| Compound | System | Theory | Remark | Activation barrier from the adsorbed reactant [eV] |
|---|---|---|---|---|
| the reaction Ru(cymene)(chd)* → Ru(cymene)* + chd* on Ru(10-15) precovered with 0.6 cymene per nm² | 1.69 nm² cell, chd: 1,3-cyclohexadiene, cymene: p-cymene | rev-vdW-DF2 | this method missed its lab check on clean surfaces' barriers; an adsorbate's ring lies on the surface, and has nearly left its metal; it may split as it lands; the barrier may be far too high, as the path may not begin at the reactant's lowest pose; the layer rearranges into a higher form than its reference, and a lower one may exist; close to its periodic image, so may depend on the cell's size; the search may have missed a lower arrangement of the layer | 0.94 |
| reaction chd* → cyclo[CH2CHCHCHCHCH]* + H* on Ir(111) precovered with 1.9 (MeCp) per nm² | 1.61 nm² cell, chd: 1,3-cyclohexadiene | r2SCAN+rVV10//rev-vdW-DF2 | the same calculation in rev-vdW-DF2 missed its lab check on clean surfaces' barriers | 0.62 |